r²SCAN predicts that monoclinic Nb2Ru2CN (space group Pm, No. 6) (on the lattice of Mo2Ru2CN) has an electron-phonon coupling constant λ of 0.814 and an electrons' mean free path at 300 K of 2.203 nm.